Calculated properties

## SiH3N(CH3)2_ad → N(CH3)2_ad + SiH3_ad on Nb-precovered NbSi2(10-12) (Si-term., 16.9 Nb_ad/nm²), periodic surface cell of 1.53 square nanometres
optB88-vdW//rev-vdW-DF2 results
remark: the same calculation in rev-vdW-DF2 missed its lab check on clean surfaces' barriers; the surface itself rearranges; counts from the reactant's rearranged layer; the layer is metastable; only an estimate, as no saddle converged; the clean surface's value is doubtful
transition-state destabilisation relative to the clean surface, both energies referenced to the gas (positive = less stable): -1.72 eV

## aqueous wet-etch step in which water breaks the Si-Cl bond of the post-halogen-etch silicon model cluster Si(SiH3)3-Cl, no additional explicit H2O molecules, 1 mol/L etchant, direct route without an adduct
r2SCAN-D4/SMD//B3LYP-D4 results
remark: this method missed its lab check; the change with temperature is unreliable
log10 of the Eyring rate constant per bond (s⁻¹) in pure water at 80 °C: -3.2
log10 of the Eyring rate constant per bond (s⁻¹) in pure water at 160 °C: -1.0

## surface reaction Rh(acac)(CO)2(ads) → Rh(CO)2(ads) + acac(ads) on Rh(111), acac: acetylacetonate
harmonic transition-state theory on RPBE//rev-vdW-DF2 results
remark: a ligand is bound by another atom than usual; the barrier may be too low, as DFT didn't follow the whole path; DFT didn't follow the whole path
log10 of the reverse rate constant in s⁻¹ at 300 °C, per site at unit coverages: 9.7

## fcc Cu Σ7(321)[-111] symmetric tilt GB with P solute, solute concentration per unit boundary area: 1.05 nm⁻²
RPBE results
remark: the same calculation in r2SCAN missed its lab check
segregation energy at the most stable site, relative to the most stable site in bulk Cu (negative = bound): -0.79 eV

## tetragonal HfO2:Y,P (P42/nmc, 3.12% Y and 3.12% P relative to all cations), cell and ions relaxed to zero stress, single Hf30YPO64 SQS cell
DFT (PBEsol) results
remark: not checked against measurements
minimum pseudocubic lattice parameter: 5.059 Å
intermediate axis length of the pseudocubic unit cell: 5.063 Å
pseudocubic long-axis length: 5.171 Å

## pristine am-HfO2 surface, C atom (in C2H5S; bonded to 2 H, C and S) of reacted EtSH (split into C2H5S (on Hf) and H (on O)), surface concentration Γ = 0.84 nm⁻²
PBEsol ΔSCF on r2SCAN+rVV10 geometries results
remark: not checked against measurements; one small patch, and a learned potential made the glass; other products may be lower
C 1s CLS relative to C bonded to 2 H, C and S in gas-phase ethanethiol: -1.71 eV

## adsorbate-free Al(111), surface Al atom (bonded to 8 Al, and to Co of the adsorbate; 0.1 Å below the adsorbate-free surface's top heavy atom; one of 2 alike) beside the adsorbed product of the step Co(C5H5)(CO)* → Co(C5H5)* + CO* (earlier: CoCp(CO)2 dissociates at its bond to CO), surface concentration Γ = 0.91 nm⁻²
PBEsol ΔSCF on r2SCAN+rVV10 geometries results
remark: its lab check passed, but had no case like this; the product may have lower forms
Al 2p3/2 core-level binding energy relative to E_F (calibrated against one experimental peak): 72.37 eV
Al 2p3/2 CLS relative to the substrate component: -0.28 eV

## gaseous SnH, name: tin monohydride
binary-encounter-Bethe (BEB) theory on G0W0 levels//ωB97X-D3(BJ) results
remark: this method missed its lab check
maximum of the total ionization cross section σ_ion(E) for electron collisions: 5.98 Å²

## PdSi (Pnma), freestanding 0.17-nm-thick (010)-oriented thin film, number of atomic layers N = 1
RPBE on rescaled r2SCAN geometries results
remark: not checked against measurements; as cut, the layer is separate chains rather than a bonded sheet; partly reconstructed from the ideal cut
excess energy with respect to bulk at 0 K: 1.403 eV atom⁻¹
excess energy per unit nominal surface area at 0 K: 1.28 J/m^2

## hydroxylated (001) face of monoclinic-phase ZrO2 bearing 7.5 bridging OH groups per square nanometer, surface O atom (bonded to 2 Zr, and to Hf of the adsorbate; 0.7 Å below the adsorbate-free surface's top heavy atom) beside the adsorbed product of the step O-Hf(NEtMe)3* + H2O → O-Hf(NEtMe)2(OH)* + HNEtMe (earlier: Hf(NEtMe)4 binds at O-H and loses NEtMe as HNEtMe), surface concentration Γ = 0.93 nm⁻²
HSE06 ΔSCF on r2SCAN+rVV10 geometries results
remark: its lab check passed, but had no case like this; the product may have lower forms
O 1s binding energy (referenced to the vacuum level of the adsorbate-free surface, calibrated to one measured line): 534.60 eV
O 1s CLS relative to the substrate component: -0.45 eV

## polar monolayer CuGaP2Se6 carrying a H-MoTe2 monolayer on top, √3×√3 on 1×1 cells, rotated by 30°, the polar layer strained to fit, the polar layer's dipole towards H-MoTe2, which lies on its side with the Cu
HSE06 on r2SCAN+rVV10 geometries results
remark: not checked against measurements; the polarity is only the starting one, as the polar layer doesn't keep both
E_VBM referred to the vacuum level above, at Γ after zone folding into the supercell BZ: -5.226 eV
fraction of the VBM state localized on layer 1 from the bottom: 0.00 %
fraction of the VBM state localized on layer 2 from the bottom: 100 %
conduction band minimum relative to the vacuum above (at K in the supercell's folded zone): -3.944 eV
layer-projected weight of the conduction band minimum (CBM) on layer 1 from the bottom: 96 %
layer-projected weight of the conduction band minimum (CBM) on layer 2 from the bottom: 4 %

## amorphous In-Zn-O with In:Zn = 5:1, In atom (bonded to 6 O at 2.08 to 2.31 Å), sample 6, generated by quenching, no defect introduced
r2SCAN with semicore states results
remark: such values missed their lab check, which had only other elements; a learned potential made the glass
C_Q(¹¹⁵In): -298 MHz

## WOF4 adsorbed on the Cl-precovered (6.4 nm⁻²), Si-terminated (112) surface of tetragonal WSi2, periodic surface cell of 1.24 square nanometres
RPBE//rev-vdW-DF2 results
remark: the same calculation in rev-vdW-DF2 missed its lab check on clean surfaces; the surface itself rearranges; the layer has a lower arrangement that the search missed; may include a further rebuilding of the surface; it binds differently on the clean surface
weakening of adsorption relative to the clean surface (positive if weaker): 0.29 eV

## MoP (P-6m2), (11-20) slab, WC-type structure, 16.2 Å slab, cut between atomic planes 1.62 Å apart, with Mo and P outermost on both sides, reconstructed in a cell of 3.18 × 11.21 Å
r2SCAN meta-GGA results
remark: r2SCAN probably overstates the clean faces' magnetism; may depend on the slab's thickness
work function φ: 4.8 eV

## a-In2O3, O atom (bonded to 4 In; 3.11 Å from the defect) at an O vacancy (charge +2; the missing O was bonded to 3 In; nearest metals In at 2.1 Å, In at 2.2 Å, In at 2.5 Å, In at 3.4 Å and In at 3.8 Å)
HSE06 on r2SCAN geometries results
remark: such values missed their lab check; a learned potential made the glass
C_Q (e²qQ/h) of ¹⁷O: 1.61 MHz

## Ge(100)-(2×1):H,SH with one of each on every dimer and all SH along the same edge of the row, surface S atom (bonded to H and Ge, and to Zn of the adsorbate; 0.2 Å below the adsorbate-free surface's top heavy atom) beside the adsorbed product of the step S-H* + ZnEt2 → S-ZnEt* + C2H6, surface concentration Γ = 0.78 nm⁻²
HSE06 ΔSCF on r2SCAN+rVV10 geometries results
remark: its lab check passed, but had no case like this; the product may have lower forms
S 2p3/2 binding energy (referenced to the vacuum level of the adsorbate-free surface, calibrated to one measured line): 167.67 eV

## amorphous Ga-Zn-O with Ga:Zn = 1:2, Ga atom (neighbours O at 1.85, 1.90 and 1.92 Å; nearest metal Zn at 2.87 Å; 1.64 Å from the defect) with the most spin in its sphere at an O vacancy (charge +1; the missing O was bonded to 1 Ga and 2 Zn; nearest metals Ga at 1.6 Å, Zn at 1.9 Å, Zn at 2.1 Å, Ga at 2.9 Å and Zn at 3.4 Å)
HSE06 on r2SCAN geometries results
remark: not checked against measurements; a learned potential made the glass; this method's Ga and In couplings were 30 to 70% too small in two measured radicals; the isotropic part lacks core polarization; this form is never the stable one in HSE06
isotropic hyperfine parameter for ⁶⁹Ga: 2540 MHz
⁶⁹Ga hyperfine tensor eigenvalue closest to zero: 2462 MHz
⁶⁹Ga hyperfine tensor eigenvalue of second-largest magnitude: 2463 MHz
gallium-69 principal hyperfine parameter A of largest magnitude: 2696 MHz

## MgZnSe2 (P-4m2), interstitial Au, an ordered alloy
DD-RSH-CAM results
remark: a lower state may be missing; this method missed its lab check
maximum stable charge state: 1 e
lowest stable charge state q: -1 e

## hydroxylated α-Al2O3(1-102) (4.1 terminal OH/nm², 4.1 bridging OH/nm²), C atom (bonded to H and 2 C; one of 5 alike) of intact adsorbed aniline, surface concentration Γ = 0.82 nm⁻²
PBEsol ΔSCF on r2SCAN+rVV10 geometries results
remark: not checked against measurements
carbon 1s core-level binding-energy shift relative to C bonded to H and 2 C in gaseous aniline, a mean over 5 such atoms: -0.28 eV

## Ni2Al3 (P-3m1), Bi migration by the vacancy mechanism, starting from Bi on Ni's site and a vacancy of Ni, whose lowest pair has Bi moved to Al's site
r2SCAN meta-GGA results
remark: not checked against measurements; the host rearranges differently round the pair and the lone vacancy
E_b(solute–vacancy), with E_b > 0 for attraction: 2.08 eV

## an N vacancy near the interface of Al2O3 on GaN(0001), 0.9 Å into the GaN from interface 2, the N face, (000-1), of GaN against Al2O3
HISS results
remark: one site in one model; one charge is only metastable; the same calculation in HSE06 missed its lab check
E_t − E_v (0/-1), GaN: 4.37 eV

## bilayer of WSiGeN4 (N-Si-N-W-N-Ge-N from the bottom) on WSi2N4 with its upper layer shifted 1/6 of the cell's long diagonal from AbBcBbA AcCbCcA stacking, sites lettered from the bottom, anions in capitals, strained to a common lattice, AbBcBbA BaAcAaB is at 1/3
r2SCAN+rVV10 results
remark: not checked against measurements
relative energy with respect to AbBcBbA BaAcAaB stacking: 57.05 meV per unit cell
vertical separation between the closest atomic planes of neighboring layers: 3.223 Å
potential step ΔV (upper minus lower vacuum): -553.4 mV

## NH3-aided aqueous reaction of water with the SiO2 model cluster Si(OSiH3)3-OH that breaks the Si–O bond, 3 additional explicit H₂O, etchant at 1 mol L⁻¹, associative reaction path
ωB97M-V/SMD//B3LYP-D4 results
remark: this method missed its lab check; in ωB97M-V/SMD it lies below a neighboring minimum, so is no barrier from that side
free energy of the hydrogen-transfer transition state TS2 with respect to the isolated reactants at 25 °C: 45.5 kJ/mol

## ZrSiO4 (I41/amd), Zn on Si's site, with the pure elements as reservoirs
rev-vdW-DF2 with HSE06 band edges results
remark: not checked against measurements
defect formation energy E^f for a mid-gap Fermi level: 6.17 eV
q minimizing the formation energy E_f(q) at E_F = E_g/2 above the VBM: -2 e

## vacant O site near the interface of orthorhombic-phase HfO2(100) on amorphous Al2O3, depth 5.8 Å in o-HfO2 (from interface 2), 3-fold Hf-coordinated site
r2SCAN meta-GGA results
remark: one site in one model; a metastable level in HSE06; the same calculation in HSE06 missed its lab check
position of the 0/-1 level above the valence-band top of orthorhombic HfO2: 4.57 eV
position of the -1/-2 level above the valence-band top of orthorhombic HfO2: 4.54 eV

## ligand substitution [Hf(OH)2(H2O)6]²⁺ + C6H5NO2 ⇄ [Hf(C6H4NO2)(OH)(H2O)5]²⁺ + 2 H2O in aqueous medium, ligand, in any protonation state: picolinate
r2SCAN-D4/SMD//B3LYP-D4 with 12 explicit outer waters results
remark: not checked against measurements, and ωB97M-V/SMD's mean absolute error on binding constants is 2.5 log units
logarithm of the equilibrium constant (log_10 K) at 25 °C: 5.2

## amorphous In-Ga-O with In:Ga = 1:2, O atom (bonded to 2 In and 2 Ga; 2.74 Å from the defect) at an O vacancy with one H 3.4 Å away (charge +1; as H on metal; the missing O was bonded to 1 In and 3 Ga; the metals nearest to the vacant site are Ga at 1.8 Å, Ga at 2.0 Å, Ga at 2.2 Å, In at 2.7 Å and Ga at 3.3 Å)
r2SCAN meta-GGA results
remark: not checked against measurements; a learned potential made the glass; without the cell's charged background, about 0.2 eV higher per unit of positive charge; with the core hole its sign may differ
O 1s binding energy shift in the initial-state approximation, relative to the O mean in the pristine film: 0.08 eV
ΔE_B(O 1s, initial state) with respect to the same site in the defect-free cell: -0.16 eV

## amorphous Ga-Zn-O with Ga:Zn = 5:1, Zn atom (bonded to 4 O and 1 H; to 4 O without the defect; 2.06 Å from the defect) at interstitial H (charge -1; as H on metal; nearest metals Ga at 1.5 Å, Zn at 2.1 Å, Ga at 2.5 Å, Ga at 2.8 Å and Ga at 2.9 Å)
r2SCAN meta-GGA results
remark: such values missed their lab check; a learned potential made the glass; usually not the lowest form at this charge
⁶⁷Zn NMR quadrupolar coupling parameter C_Q: 20.8 MHz
quadrupole asymmetry parameter η: 0.18

## SiO2-covered Si(001), added O atom (bonded to 1 H at 0.97 Å and 1 O at 1.44 Å with an angle of 102°; 2.9 Å into the amorphous SiO2 from the interface) at an O dangling bond (backed by one Si) with added OH (charge 0; 3.0 Å into the amorphous SiO2 from the interface) in a stack
HSE06 hybrid DFT results
remark: one small model of the interface
IAO atomic charge of oxygen in the electronic ground state: -0.38 e

## crystalline ZrO2 (P21/c), etch reaction ZrO2(s) + 4 CF3COOH(g) → Zr(CF3COO)4(g) + 2 H2O(g)
rev-vdW-DF2//r2SCAN+rVV10 results
remark: only r2SCAN+rVV10 has a lab check's verdict
overall ΔE per removed atom: 0.64 eV

## a single Zn adatom at an A step (with a square microfacet) of Ag(111)
RPBE results
remark: the same calculation in r2SCAN+rVV10 missed its lab check on barriers
upper-terrace surface diffusion activation energy, hop mechanism: 0.046 eV
edge-diffusion activation barrier at the lower step edge (hop mechanism): 0.227 eV
downhill hopping barrier across the step, from the upper edge: 0.053 eV
Ehrlich–Schwoebel barrier for hopping (step-descent saddle energy minus terrace saddle energy): 0.003 eV
push-out barrier for step descent, from the upper edge: 0.190 eV
ES barrier for descent by exchange, E_saddle(step) − E_saddle(terrace): 0.140 eV

## clean (10-10)-oriented AlN surface, O atom (bonded to H and C; donating an H bond to N) of intact adsorbed hexafluoroacetylacetone (enol), surface concentration Γ = 1.08 nm⁻²
PBEsol ΔSCF on r2SCAN+rVV10 geometries results
remark: its lab check passed, but had no case like this; at best metastable, as a reacted form is lower
O 1s binding energy (referenced to the vacuum level of the adsorbate-free surface, calibrated to one measured line): 537.20 eV